First-principles data

| Crystal | Space group | Functional | Enthalpy of formation [eV atom⁻¹] | experiment |
|---|---|---|---|---|
| CuZnP2O7 | C2 | DFT-r2SCAN | -2.0 | - |
| Ta3S5 | P1 | DFT-r2SCAN | -1.2 | - |
| monoclinic Ca1 Ga1 O5 Ta1 | C2/c, no. 15 | DFT-r2SCAN | -2.9 | - |
| trigonal F2 Ni1 O6 S2 | P-3, no. 147 | r²SCAN+U+rVV10 | -1.6 | - |
| monoclinic Lu2 O4 Zn1 | C2/m, no. 12 | DFT-r2SCAN | -3.1 | - |
| monoclinic Sc6 Se5 Si1 | C2/m, no. 12 | DFT-r2SCAN | -1.7 | - |
| fergusonite LuNbO4 | C2/c, no. 15 | DFT-r2SCAN | -3.4 | - |
| triclinic AgScCr2O8·2H2O | P-1, no. 2 | DFT-r2SCAN | -1.7 | - |
| SrRuTeO6 | P312 | DFT-r2SCAN | -1.7 | - |
| tetragonal B2 Cu2 O6 Sr1 | I-42m, no. 121 | DFT-r2SCAN | -2.1 | - |
| monoclinic ordered AuTe0.5S0.5 | Cm, no. 8 | r²SCAN+rVV10 | -0.1 | - |
| monoclinic H2 Mg1 O6 Se2 | P21/c, no. 14 | DFT-r2SCAN | -1.3 | - |
| monoclinic Bi1 O2 Rb1 | C2/c, no. 15 | DFT-r2SCAN | -1.5 | - |
| monoclinic F8 Sr1 Y2 | C2/m, no. 12 | DFT-r2SCAN | -4.4 | - |
| LiYbF4 | I41/a | DFT-r2SCAN | -3.8 | - |
| keithconnite (Pd20Te7) | - | DFT-r2SCAN | -0.3 | - |
| monoclinic Bi1 O6 Sb1 V1 | C2/c, no. 15 | r²SCAN+U | -1.9 | - |
| orthorhombic Mo2C | - | DFT-r2SCAN | -0.1 | formation enthalpy = -52.3 kJ/mol (orthorhombic, 298 K) |
| cubic Ca3 Ge3 Mo2 O12 | Ia-3d, no. 230 | r²SCAN+U | -2.5 | - |
| ilmenite NaBiO3 | R-3 | DFT-r2SCAN | -1.3 | - |
| CrTeSe4 | P2/m | r²SCAN+rVV10 | -0.3 | - |
| Ba3HfZr2O9 | P-3m1 | DFT-r2SCAN | -3.6 | - |
| L10 FePd | - | DFT-r2SCAN | -0.1 | - |
| monoclinic F2 O2 Sr2 | C2/m, no. 12 | DFT-r2SCAN | -3.1 | - |
| hexagonal Ge3 K1 O9 Ta1 | P-6c2, no. 188 | DFT-r2SCAN | -2.2 | - |
| Pr2BiN | P4/nmm | r²SCAN+rVV10 | -1.4 | - |
| monoclinic As2 Sb4 Se3 | C2/m, no. 12 | r²SCAN+rVV10 | -0.1 | - |
| tetragonal As2 Cu1 In3 Te2 | P-4m2, no. 115 | r²SCAN+rVV10 | -0.3 | - |
| Cu(BF4)F | C2/c | DFT-r2SCAN | -2.5 | - |
| monoclinic Ag1 F5 V1 | C2/c, no. 15 | r²SCAN+U | -2.5 | - |
| orthorhombic Br3 Cu1 Rb2 | Pnma, no. 62 | r²SCAN+rVV10 | -1.4 | - |
| monoclinic O9 P3 Sc1 | Cc, no. 9 | DFT-r2SCAN | -2.7 | - |